Simulation summary

DFT-r2SCAN run on amorphous InGaZnO4 (cooled at 3 K/ps), O atom (bonded to 2 In and 2 Zn; 3.86 Å from the defect) at interstitial H (charge +1; as a hydroxyl; nearest metals Zn at 2.3 Å, Ga at 2.4 Å, Zn at 2.4 Å, In at 2.6 Å and Zn at 2.7 Å) (remark: not checked against measurements; a learned potential made the glass; without the cell's charged background, about 0.2 eV higher per unit of positive charge; with the core hole its sign may differ) finished: O 1s XPS binding energy shift (initial-state approximation) referenced to the mean of all O sites in the defect-free film = -0.25 eV, initial-state O 1s core-level shift (CLS) from the same atom's binding energy in the pristine structure = 0.01 eV